Calculated properties

Formula; System; Method; Remark; C_Q(¹⁷O) [MHz]
non-crystalline InGaZnO₄ formed by cooling at 270 kelvin per picosecond; "O atom (bonded to 2 In, 1 Ga and 1 Zn; 3.39 Å from the defect) at an O vacancy holding two H (charge 0; as two H on metals; the missing O was bonded to 2 In, 1 Ga and 1 Zn; nearest metals Ga at 1.8 Å, In at 2.2 Å, In at 2.3 Å, Zn at 2.3 Å and In at 3.6 Å)"; LAK on r2SCAN geometries; "such values missed their lab check; a learned potential made the glass"; 0.64
a-InGaZnO (In:Ga:Zn = 1:3:2); "O atom (bonded to 2 Ga and 1 Zn; 2.50 Å from the defect) at interstitial H (charge -1; as H on metal; nearest metals Ga at 1.6 Å, Zn at 1.8 Å, Ga at 3.0 Å, Ga at 3.3 Å and Zn at 3.4 Å)"; LAK on r2SCAN geometries; "such values missed their lab check; a learned potential made the glass; usually not the lowest form at this charge"; 4.84
a-InGaZnO (In:Ga:Zn = 2:1:1); "O atom (bonded to 2 In, 1 Ga and 1 Zn; 2.60 Å from the defect) at interstitial H (charge -1; as a hydroxyl; nearest metals In at 2.7 Å, In at 2.8 Å, In at 2.9 Å, Ga at 2.9 Å and Ga at 2.9 Å)"; LAK on r2SCAN geometries; "such values missed their lab check; a learned potential made the glass; metals trap two of the electrons, and in HSE06 such forms are almost never as stable as charge +1; includes a lasting rearrangement of the glass"; -1.21
a-InGaZnO (In:Ga:Zn = 2:2:1); O atom (bonded to 2 In, 1 Ga and 2 Zn at 1.97 to 2.60 Å), defect-free quenched configuration #3; HSE06 on r2SCAN geometries; "such values missed their lab check; a learned potential made the glass"; -2.48
amorphous In-Ga-Zn oxide (In:Ga:Zn = 2:1:3); "O atom (bonded to 2 In and 1 Ga; 2.88 Å from the defect) at an O vacancy holding one H (charge +1; as H on metal; the missing O was bonded to 1 In, 1 Ga and 2 Zn; nearest metals Ga at 1.8 Å, Zn at 2.0 Å, Zn at 2.4 Å, In at 2.6 Å and Zn at 3.5 Å)"; LAK on r2SCAN geometries; "such values missed their lab check; a learned potential made the glass"; 4.36
a-InGaZnO (In:Ga:Zn = 4:2:3); "O atom (bonded to 1 In, 2 Ga and 1 Zn; 3.07 Å from the defect) at an O vacancy holding one H (charge +1; as H on metal; the missing O was bonded to 2 In and 2 Ga; nearest metals Ga at 1.8 Å, Ga at 2.1 Å, In at 2.5 Å, In at 2.5 Å and Zn at 3.2 Å)"; HSE06 on r2SCAN geometries; "such values missed their lab check; a learned potential made the glass"; -3.33
amorphous In-Ga-Zn oxide (In:Ga:Zn = 5:1:6); O atom (bonded to 2 In and 1 Ga at 1.84 to 2.14 Å), defect-free, quenched sample 4; HSE06 on r2SCAN geometries; "such values missed their lab check; a learned potential made the glass"; 5.01
a-InGaZnO (In:Ga:Zn = 3:1:2); O atom (bonded to 2 In and 1 Ga at 1.84 to 2.21 Å), defect-free quenched configuration #2; r2SCAN with semicore states; "such values missed their lab check; a learned potential made the glass; the sign means little, as η is near 1"; -3.60